1. bixbyite diindium trioxide (Ia-3), Re<sub>In</sub> center, at the In site with 6 O neighbors (average distance 2.19 Å), spin moment 0 μB in the +4 charge state and 1 μB in the +3 charge state: HISS (remark: such values missed their lab check) photon energy of vertical emission on electron capture at charge +4, if radiative 1.74 eV
2. orthorhombic hafnium(IV) oxide (Pca2<sub>1</sub>), (Al<sub>Hf</sub>–Ta<sub>Hf</sub>) defect complex, charge -1, spin 1/2, about C1 symmetry, nucleus: O with 1 Al at 2.04 Å, 2 Hf at 2.15 to 2.28 Å and 1 Ta at 2.26 Å, 2.26 Å from the atom with the most spin: r²SCAN on HSE06 geometries (remark: the electron may be partly the host's own) quadrupolar coupling constant χ of oxygen-17 -1.23 MHz, ∫(ρ↑ − ρ↓) dV over the atom's Voronoi cell 0.037 electrons
3. V_Si plus added H close to the interface between HfO<sub>2</sub> and Si(001), depth 3.1 Å in the Si, upper (001) face against HfO<sub>2</sub>, interface 1: HISS (remark: one site in one model; shallow levels aren't counted; the passivant doesn't stay bonded at the defect; includes a wider rearrangement of the stack; its rebonding leaves an atom further out short of a bond; the defect moves or rebonds away from this site; its depth differs with its charge) q(E<sub>F</sub> = E<sub>VBM</sub>), Si 3 e, stable charge state with the Fermi level at the conduction band minimum of Si -1 e
4. reaction Rh(C2H4)2(Cp)* → Rh(C2H4)2* + (Cp)* on Rh(211) precovered with 1.7 (Cp) per nm², surface cell area 1.78 nm²: harmonic transition-state theory on optB88-vdW//rev-vdW-DF2 (remark: the same calculation in rev-vdW-DF2 missed its lab check on clean surfaces' barriers; the layer rearranges into a higher form than its reference, and a lower one may exist; an adsorbate's ring lies on the surface, and has nearly left its metal; an adsorbed state may be short-lived; the saddle has no imaginary mode on a rigid slab; the search may have missed a lower arrangement of the layer; the saddle is mainly another motion than the bond's breaking; may be too fast, as any rise to the separated fragments isn't counted) log10(k<sub>1</sub>/s⁻¹), forward step, T = 200 °C 11.4, log10(k<sub>1</sub>/s⁻¹), forward step, T = 300 °C 11.7, log10(k<sub>1</sub>/s⁻¹), forward step, T = 400 °C 11.9
5. *MoO<sub>2</sub>Br<sub>2</sub> → *MoO<sub>2</sub>Br + *Br on Mo(321) predosed with boron to 16.2 atoms nm⁻², surface cell area 1.11 nm²: RPBE//rev-vdW-DF2 (remark: it may split as it lands; the search may have missed a lower arrangement of the layer) intrinsic activation energy of the surface step, from the adsorbed reactant 0.75 eV
6. the gas-phase reaction SnCp2 + H2O → SnCp(OH) + CpH: PBE0-D3(BJ) (remark: not checked against measurements; the barrier from the reactants' complex may be much higher) activation entropy ΔS‡ at 298 K and 1 bar, elementary step, referenced to the isolated reactants -161 J/(mol K)
7. polar orthorhombic (Pca21) HfO2 with Y on 6.25% of the cation sites and compensating vacancies on 1.56% of the O sites, (111) film at -3% biaxial strain, one quasi-random Hf30Y2O63 cell, lowest unconstrained path found for polarization reversal in 32 formula units: LDA (remark: not checked against measurements; the path passes a structure below both polar states; the saddle is unconfirmed) transition-state energy for polarization switching, relative to the initial polar state 21.7 meV per formula unit
8. (101) surface of α-cristobalite SiO<sub>2</sub> with 4.9 Q³ silanols/nm², band of the O-H stretch of weakly hydrogen-bonded OH bonded to Si (the lower in wavenumber of 2 such; one mode per cell) at the reacting site before the step O-H* + GaMe3 → O-GaMe2* + CH4, cell area 1.6 nm²: PBEsol average length of the stretching bonds 0.984 Å
9. a-GaZnO (Ga:Zn = 5:1), O atom (bonded to 3 Ga at 1.82 to 1.96 Å), sample 4, generated by quenching, no defect introduced: r2SCAN (remark: such values missed their lab check; a learned potential made the glass) nuclear quadrupole coupling constant C_Q of ¹⁷O 6.06 MHz, asymmetry parameter η of the electric field gradient tensor 0.36
10. ZB indium monophosphide, (Be<sub>In</sub>–S<sub>P</sub>) defect complex, charge 0, C3v symmetry, local vibrational mode: the 6th highest of 6, mostly of atoms other than the defect's Be, in a phonon gap: r2SCAN (remark: its lab check passed, but had no case like this) harmonic frequency shift Δω for ³⁴S substituting for one ³²S at a distance of 2.41 Å from the defect's beryllium -4.2 cm⁻¹
11. the gas-phase addition W((CH3)3CN)2(N(CH3)2)2 + CH3OH → W((CH3)3CNH)((CH3)3CN)(N(CH3)2)2(CH3O): PBE0-D3(BJ)//ωB97X-D3(BJ) (remark: not checked against measurements) activation enthalpy at 298 K relative to the separated reactants on the singlet surface 25.1 kJ mol⁻¹
12. clean AlN(10-10), ordered monolayer of the phosphonic acid C11H26NO3P (R-PO(OH)2 → RPO3H* + H*, R = 11-aminoundecyl, H* on a surface anion), molecular coverage 4.32 nm⁻², 2 per periodic cell: BEEF-vdW on rev-vdW-DF2 geometries (remark: this kind of calculation missed its lab check; such changes were mostly too negative; protons moved, so the layer isn't quite the equation's product; the molecules pull a cation off the surface, and may etch it) vacuum level shift ΔE<sub>vac</sub> on coating, excluding band bending -1.49 eV
13. wurtzite zinc monoxide, Mo<sub>Zn</sub> center, charge +3, spin 1/2, about Cs symmetry, nucleus: Zn with 4 O at 1.95 to 2.09 Å, 3.46 Å from the atom with the most spin, mean of 2 alike: HSE06 ⁶⁷Zn electric quadrupole coupling e²qQ/h 18.7 MHz, η<sub>Q</sub> 0.18, ∫(ρ↑ − ρ↓) dV over the atom's Voronoi cell 0.005 electrons, net s-electron spin within the atom's projector augmented-wave sphere 0.002 electrons, N<sub>p</sub>↑ − N<sub>p</sub>↓ in the atom's PAW sphere 0.002 electrons, d-orbital spin population in the atom's PAW sphere 0.001 electrons
14. cubic elemental iron (Im-3m), sheared along [11-1] on (112), cell otherwise free to relax: PBEsol shear-induced dilatation at 1.4% shear strain 0.0 %, shear-induced dilatation at 3.5% shear strain 0.0 %, shear-induced dilatation at 7% shear strain 0.3 %, shear-induced dilatation at 10.5% shear strain 0.7 %, shear-induced dilatation at 14% shear strain 1.3 %, shear-induced dilatation at 17.5% shear strain 2.0 %
15. fluorinated hexagonal La<sub>2</sub>O<sub>3</sub>(0001) with F in a reconstructed form, loaded with 3.3 HF molecules per nm², 1.20 nm² surface cell: r²SCAN+rVV10 (remark: a rebuilt layer, which a real surface needn't reach) surface-modification-induced change in vacuum level relative to the electrostatic potential at the slab center -0.17 eV
16. aqueous conversion of [Ba(C2H3O2)(H2O)8]⁺ (tricapped trigonal prismatic, singlet, ligand bound by 1 carboxyl O) to [Ba(C2H3O2)(H2O)7]⁺ (tricapped trigonal prismatic, singlet, ligand bound by 2 carboxyl O), balanced by liquid water; ligand, in any protonation state: acetate: LC-ωPBE-D3(BJ)/SMD//B3LYP-D4 with no outer waters (remark: not checked against measurements) standard Gibbs energy difference (products − reactants) at 25 °C -9.3 kJ mol⁻¹
17. GaN(0001), with H on three in four of the top Ga atoms, recoil ejection of H from the surface, H recoil perpendicular to and away from the surface, outermost site, 1 H–Ga surface bond, cell area 1.05 nm², 0 K: r2SCAN H–Ga bond length to the surface before the recoil 1.55 Å, Bader charge on the kicked H atom before the kick -0.36 e, pre-recoil average Bader net charge of the gallium atoms bonded to it 1.43 e
18. GaSb (F-43m) at 6.25% Be occupancy of the Ga site (1.1×10²¹ Be atoms per cm³), periodically arranged neutral impurities, cell dimensions from r2SCAN+rVV10 for the undoped crystal, no spin-orbit interaction: HSE06 on r²SCAN geometries (remark: not checked against measurements) doped-to-undoped band velocity ratio at the Fermi surface, corrected for supercell band folding 0.99, unfolded spectral weight at the Fermi level 99 %, Be-projected weight of the band at E<sub>F</sub> 1.2 %, pre-doping band weight on the replaced atom at E<sub>F</sub> 1.5 %
19. otherwise hydrogen-covered germanium (001)-(2×1) surface, reaction Sb(CH3)3(g) → Sb(CH3)2* + CH3* (dissociative adsorption) at the two atoms of one dimer (bare Ge and bare Ge), 2.56 nm² surface cell: transition-state theory on HSE06-D3(BJ)//r²SCAN+rVV10 (remark: r2SCAN+rVV10 missed its lab check on barriers; one fragment hasn't reached its own site) decadic logarithm of the rate per available site in 1/s, from the gas phase over the barrier, at 1 Torr and 500 °C 0.1, log k (base 10, s⁻¹) referenced to the adsorbed state, T = 300 °C -2.3, log k (base 10, s⁻¹) referenced to the adsorbed state, T = 400 °C -0.1, log k (base 10, s⁻¹) referenced to the adsorbed state, T = 500 °C 1.5
20. aqueous oxidation of the Si-P bond of Si(OH)3-PH2 (a cluster model of phosphorus-doped silicon) by peracetic acid, with 3 extra water molecules treated explicitly, 1 mol L⁻¹ etchant, oxidation via a multistep mechanism: r²SCAN-D4/SMD//B3LYP-D4 (remark: this method missed its lab check; the change with temperature is unreliable; B3LYP-D4 and ωB97M-V disagree, so the saddle may be misplaced) log10 of the pseudo-first-order Eyring rate constant per bond in s⁻¹ at 80 °C and 1 mol/L etchant 5.5
21. a bilayer of ZrSSe (Se-Zr-S from the bottom) on ZrS2 in AbC AbC stacking, sites lettered from the bottom, anions in capitals, strained to a common lattice: rev-vdW-DF2 with spin-orbit coupling (remark: not checked against measurements) vacuum-aligned VBM at Γ (upper-side vacuum) -5.839 eV, share of the VBM partial charge density in layer 1 from the bottom 0.00 %, share of the VBM partial charge density in layer 2 from the bottom 100 %, energy of the conduction band bottom at M with the top-side vacuum level set to zero -5.464 eV, layer-resolved CBM weight (layer 1, numbered bottom to top) 79 %, layer-resolved CBM weight (layer 2, numbered bottom to top) 21 %
22. gas-phase dissociation Sc(allyl)3⁺ → Sc(allyl)2⁺ + allyl: ωB97M-V//ωB97X-D3(BJ) (remark: not checked against measurements) D(0 K) 1.09 eV
23. Ru(0001), with a quarter layer of O in hcp hollows (2×2), O atom (in C13H17HfO; bonded to C and Hf) of reacted Hf(MeCp)2Me(OMe) (split into C13H17HfO (on O) and CH3 (on Ru)), coverage 0.57 per nm²: r²SCAN ΔSCF on r²SCAN+rVV10 geometries (remark: not checked against measurements; other products may be lower) core-level O 1s binding-energy shift (relative to O bonded to C and Hf in gaseous Hf(MeCp)2Me(OMe), after adding the adsorbate-free surface's work function) -0.28 eV, initial-state part of the O 1s shift (relative to O bonded to C and Hf in gaseous Hf(MeCp)2Me(OMe), after adding the adsorbate-free surface's work function) 1.53 eV, final-state (screening) part of the O 1s shift (relative to O bonded to C and Hf in gaseous Hf(MeCp)2Me(OMe), after adding the adsorbate-free surface's work function) -1.81 eV
24. lone Cr adatom on stepped Au(111) at the B step (triangular microfacet): RPBE (remark: the same calculation in r2SCAN+rVV10 missed its lab check on barriers) E<sub>d</sub> on the upper terrace (hop mechanism) 0.088 eV, E<sub>a</sub> for hopping along the step foot 0.270 eV, E<sub>hop</sub> for descent over the step (from the upper edge) 0.351 eV, ES barrier for descent by hopping, E<sub>saddle</sub>(step) − E<sub>saddle</sub>(terrace) 0.281 eV, step-down diffusion barrier via atomic exchange, relative to the upper-edge site 0.066 eV, Ehrlich–Schwöbel barrier via atomic exchange (saddle-point energy at the step minus that on the terrace) -0.004 eV
25. the reaction Ni(CH3)Cl* + H* → NiCl* + CH4* on Ni(111): optB88-vdW//rev-vdW-DF2 (remark: this method puts whole depositions too far uphill) Δ<sub>r</sub>E for separately adsorbed species 0.16 eV
26. a-InGaO (In:Ga = 1:5), O atom (bonded to 3 Ga; 2.39 Å from the defect) at an O vacancy holding one H (charge -1; as H on metal; the missing O was bonded to 1 In and 2 Ga; nearest metals Ga at 1.6 Å, Ga at 2.0 Å, In at 2.2 Å, Ga at 3.3 Å and Ga at 3.3 Å): HSE06 on r²SCAN geometries (remark: such values missed their lab check; a learned potential made the glass; metals trap two of the electrons, and in HSE06 such forms are almost never as stable as charge +1) nuclear quadrupole coupling constant C_Q of ¹⁷O 5.85 MHz
27. Li atom inserted into amorphous Ta<sub>36</sub>Si<sub>14</sub>N<sub>50</sub>, starting positions at the largest voids, after relaxation, mean over sites: PBEsol on r²SCAN geometries (remark: the same calculation in r2SCAN missed its lab check; a learned potential made the glass; the glass settled further at some sites; an estimate, as the glass settled further at some sites; other atoms move most in some hops; single hops understate the barrier to diffusion) transition-state solution energy for the easiest hop, relative to bulk lithium 0.26 eV
28. a parallel bilayer of CdI2-type PbBr2 in AbC CaB stacking, sites lettered from the bottom, anions in capitals: optB86b-vdW (remark: not checked against measurements; sensitive to the choice of valence shells) total energy referenced to the AbC AbC stacking order 84.81 meV per unit cell, interlayer distance between facing atomic planes 3.770 Å
29. polar orthorhombic (Pca21) Hf0.25Zr0.75O2 with Y on 6.25% of the cation sites and compensating vacancies on 1.56% of the O sites, stress-free, one quasi-random Zr23Hf7Y2O63 cell, single domain, axis 1 the long one and 3 along the polarization as counted from fluorite: HSE06 (remark: not checked against measurements) stiffness coefficient C11 342 GPa, stiffness coefficient C22 391 GPa, stiffness coefficient C33 390 GPa, stiffness coefficient C23 129 GPa, stiffness coefficient C13 103 GPa, stiffness coefficient C12 135 GPa
30. β-trisilicon tetranitride (P6<sub>3</sub>/m), Rh<sub>i</sub> center, charge -2, spin 1/2, about C3h symmetry, nucleus: Si with 4 N at 1.73 to 1.75 Å, 3.08 Å from the atom with the most spin, mean of 6 alike: HSE06 (remark: this charge is never the stable one) ∫(ρ↑ − ρ↓) dV over the atom's Voronoi cell 0.004 electrons
31. 4H-SiC (P63mc), F on C's site next to vanadium (V, which isn't a vacancy) on Si's site, 4H polytype, charge +2, spin 1, on the hexagonal site of C and the quasi-cubic site of Si, about C1 symmetry, nucleus: Si with 4 C at 1.86 to 1.89 Å, 3.09 Å from the atom with the most spin: HSE06 ∫(ρ↑ − ρ↓) dV over the atom's Voronoi cell 0.008 electrons, net s-electron spin within the atom's projector augmented-wave sphere 0.003 electrons, N<sub>p</sub>↑ − N<sub>p</sub>↓ in the atom's PAW sphere 0.005 electrons, d-orbital spin population in the atom's PAW sphere -0.001 electrons
32. lone Pt adatom on stepped Ir(111) at the B step (triangular microfacet): RPBE (remark: the same calculation in r2SCAN+rVV10 missed its lab check on barriers) E<sub>d</sub> on the upper terrace (hop mechanism) 0.273 eV, E<sub>a</sub> for hopping along the step foot 0.765 eV, E<sub>hop</sub> for descent over the step (from the upper edge) 0.389 eV, ES barrier for descent by hopping, E<sub>saddle</sub>(step) − E<sub>saddle</sub>(terrace) -0.105 eV, step-down diffusion barrier via atomic exchange, relative to the upper-edge site 1.049 eV, Ehrlich–Schwöbel barrier via atomic exchange (saddle-point energy at the step minus that on the terrace) 0.555 eV